Calculations on CdZn2STe2 (Imm2) with r²SCAN yield a cell length a of 4.234 Å, a b-axis length of 4.293 Å and a lattice parameter c of 18.07 Å.
Calculations on Cd3Hg3Zn2Se8 (No. 35) with r²SCAN yield a cell length a of 8.535 Å, a b-axis length of 8.538 Å and a lattice parameter c of 12.04 Å.
Calculations on CaGa2Al2 (No. 129) with r²SCAN yield a cell length a of 4.307 Å, a lattice parameter c of 10.80 Å, a density ρ of 3.871 g/cm3, an average nearest-neighbour interatomic distance of 2.689 Å and a minimum nearest-neighbour distance of 2.481 Å.
Calculations on SrMgZnGe2 (No. 119) with r²SCAN yield a cell length a of 4.417 Å, a lattice parameter c of 11.11 Å, a density ρ of 4.941 g/cm3, an average nearest-neighbour interatomic distance of 2.768 Å and a minimum nearest-neighbour distance of 2.564 Å.
Calculations on Zr3SnO8 (No. 215) with r²SCAN yield a cell length a of 5.132 Å, a density ρ of 6.395 g/cm3, an average nearest-neighbour interatomic distance of 2.067 Å and an average distance between Zr and its 8 nearest neighbours of 2.224 Å.
With r²SCAN, we obtain for a germanium-for-silicon substitution (Ge(Si)) (next to 2 Pd, 2 Si and 4 Ti) in ZrTi2PdSi4 (No. 6) (25% Ge substitution) a cell length a of 5.193 Å, a b-axis length of 3.709 Å, a lattice parameter c of 6.687 Å, an average distance from the dopant site to its 8 nearest neighbors of 2.691 Å and a relative variation of the volume per atom of 2.902 %.
Calculations on Rh4Ni (No. 87) with r²SCAN yield a cell length a of 5.926 Å, a lattice parameter c of 3.741 Å, a density ρ of 11.89 g/cm3, an average nearest-neighbour interatomic distance of 2.631 Å and a minimum nearest-neighbour distance of 2.628 Å.
Calculations on a gallium-for-boron substitution (Ga(B)) in Ta3B2 (No. 127) (25% Ga substitution) with r²SCAN yield a cell length a of 6.392 Å, a lattice parameter c of 3.311 Å, a mean shortest interatomic distance from the doping site of 2.169 Å and a relative variation of the volume per atom of 7.654 %.
Calculations on a copper-for-tantalum substitution (Cu(Ta)) in 1T-tantalum disulphide (1/9 substitution) with r2SCAN+rVV10 yield a cell length a of 3.399 Å, a lattice parameter c of 5.886 Å and a relative variation of the volume per atom of 1.776 %.
With HSE, we obtain for YGaO3 (No. 15) a cell length a of 10.11 Å, a b-axis length of 9.534 Å and a lattice parameter c of 5.649 Å.
Calculations on AuAgIn (No. 107) with r²SCAN yield a cell length a of 3.629 Å, a lattice parameter c of 8.743 Å, a density ρ of 12.10 g/cm3, an average nearest-neighbour interatomic distance of 2.894 Å and a minimum nearest-neighbour distance of 2.885 Å.
Calculations on GaAl5P3Sb3 (No. 25) with r²SCAN yield a cell length a of 4.111 Å, a b-axis length of 12.42 Å and a lattice parameter c of 5.766 Å.